DFT results

At the DFT-r2SCAN level, hexagonal Nb₃GaC₂ (P6₃/mmc) shows an atomic volume of 13.3 Å^3/atom.

At the DFT-HSE06 level, orthorhombic ErYAl₂O₆ (Pmc2₁) shows a lattice contribution to the a-axis thermal conductivity at 300 K (HSE06 + BTE) of 9.05 W m⁻¹ K⁻¹, a b-axis lattice thermal conductivity at 300 K (HSE06, phonon BTE) of 9.37 W m⁻¹ K⁻¹, a lattice thermal cond. κ_latt ∥ c (T = 300 K, HSE06, Boltzmann eq.) of 8.14 W m⁻¹ K⁻¹, a phonon mean free path at 50% cumulative lattice thermal conductivity at 300 K (BTE, HSE06) of 84.9 nm, an average isotopically pure lattice thermal conductivity at 300 K (BTE, HSE06) of 8.91 W m⁻¹ K⁻¹ and a relative contribution of four-phonon processes to the scattering of heat-carrying modes at 300 K, from the Boltzmann transport equation with HSE06 of 4.1 %.

At the r²SCAN+rVV10 level, hexagonal CoTe (P6₃/mmc) shows a CIELAB chroma C*ab of 5, a lightness L* of 75.2, a redness (a*) of 3, a b* component in CIE L*a*b* color space of 4, a minimum plasma energy over polarizations of 1.85 eV and an ωp,mid/ωp,max (principal values) of 0.95.

At the r²SCAN+U level, monoclinic CuFeO₃ (P2/m) shows a total magnetic moment per atom of 0.00 Bohr magnetons per atom.